formula, case, theory, remark, result
normal near-interfacial Si-Si bond (Cl added) in SiO2-on-Si(001) model 3, 1.6 Å into the Si from interface 1, DFT (r2SCAN), one site in one model; the passivant doesn't stay bonded at the defect; the defect moves or rebonds away from this site; its depth differs with its charge; not checked against measurements, "passivation energy relative to Cl2 molecules (negative if exothermic) with the Fermi level at Si midgap -0.40 eV; reaction energy ΔE of defect + HCl → passivated defect + 1/2 H2 (Fermi level at Si midgap, negative when exothermic) 0.56 eV"
"As DB (neighbors: 2 Ga, 1 In) with Cl added, close to the interface between Al2O3 and In0.5Ga0.5As(110)", "1.0 Å into the In0.5Ga0.5As from interface 2, the lower (110) face of In0.5Ga0.5As against Al2O3", hybrid DFT (HSE06), "one site in one model; the site was built around H, so may be tight; a lower structure may be missing; the passivant also bonds to other atoms; a nearby site is lower; a lower state of another sort isn't counted; not checked against measurements", "ΔE(passivation) with Cl2 molecules as the source or sink of atoms, for ε_F at midgap in In0.5Ga0.5As (negative values exothermic) 0.29 eV; reaction energy of passivation by HCl with 1/2 H2 released (negative if exothermic), E_F at mid-gap of In0.5Ga0.5As 1.27 eV"
Ge dangling bond (backed by three O) with added Cl near the interface of nitrided GeO2 on Ge(001), 5.1 Å into the amorphous GeO2 from interface 1, DFT (r2SCAN), "one site in one model; the defect moves or rebonds away from this site; the site was built around H, so may be tight; a lower structure may be missing; not checked against measurements", "passivation energy relative to Cl2 molecules (negative if exothermic) with the Fermi level at Ge midgap -2.51 eV; reaction energy ΔE of defect + HCl → passivated defect + 1/2 H2 (Fermi level at Ge midgap, negative when exothermic) -1.54 eV"
a Ge dangling bond (backed by three Ge) with added Cl near the interface of Al2O3 on Ge(001), "0.3 Å into the Ge from interface 1, the upper (001) face of Ge against Al2O3", HISS, "one site in one model; includes a wider rearrangement of the stack; the site was built around H, so may be tight; a lower structure may be missing; the passivant also bonds to other atoms; not checked against measurements", "passivation energy relative to Cl2 molecules (negative if exothermic) with the Fermi level at Ge midgap 0.14 eV; reaction energy ΔE of defect + HCl → passivated defect + 1/2 H2 (Fermi level at Ge midgap, negative when exothermic) 1.16 eV"